DFT results

Compound & Space group & Method & Remark & Bulk over shear modulus & Longitudinal sound speed [km/s] & Transverse sound speed [km/s] & Mean sound speed [km/s] & Debye temperature [K] & Minimum lattice thermal conductivity [W/(m K)] \\
\hline
CrNi$_{8}$ & I4/mmm & r²SCAN & metallic, and in good metals electrons carry most of the heat & 1.88 & 6.14 & 3.42 & 3.81 & 514 & 1.5 \\
MnPd$_{5}$Bi & P4/mmm & r²SCAN & metallic, and in good metals electrons carry most of the heat & 2.90 & 4.25 & 2.07 & 2.32 & 267 & 0.70 \\
C$_{10}$H$_{16}$O$_{4}$S$_{2}$ & P$\bar{1}$ & r²SCAN+rVV10 & - & 2.34 & 4.05 & 2.11 & 2.36 & 340 & 1.1 \\
Ca$_{8}$As$_{5}$P & I$\bar{4}$ & r²SCAN+rVV10 & metallic, and in good metals electrons carry most of the heat & 1.90 & 5.00 & 2.78 & 3.09 & 316 & 0.69 \\
PtZn$_{2}$ & Cmcm & r²SCAN & metallic, and in good metals electrons carry most of the heat & 2.71 & 4.27 & 2.12 & 2.38 & 294 & 0.81 \\
Ca2HfO4 & Pbam & r²SCAN & - & 1.80 & 6.38 & 3.60 & 4.01 & 506 & 1.4 \\
Y3CuGe3 & C2/m & r²SCAN & metallic, and in good metals electrons carry most of the heat & 1.48 & 5.20 & 3.10 & 3.43 & 371 & 0.84 \\
Sc$_{4}$SnGeN & Cmcm & r²SCAN & metallic, and in good metals electrons carry most of the heat & 1.77 & 5.97 & 3.39 & 3.76 & 417 & 0.98 \\